* silicon (100) (clean p(2×2) buckled-dimer starting surface, added fluorine coverage 8.5 nm⁻²), one impact of a neutral 25 eV Ar atom, incident along the normal, aimed at a point 0.1 Å from the highest Si atom, on a line that passes 0.78 Å from F 1.4 Å above the top and 0.10 Å from Si at the top, slab at 0 K, depths below the host's highest atom, negative above it: r²SCAN molecular dynamics (remark: one trajectory, not a mean) projectile depth in the 1.2 fs snapshot -4.48 Å, projectile depth in the 7.1 fs snapshot -3.83 Å, projectile depth in the 13 fs snapshot -3.18 Å, projectile depth in the 20.4 fs snapshot -2.48 Å, projectile depth in the 30.6 fs snapshot -1.87 Å, projectile depth in the 52.7 fs snapshot -1.36 Å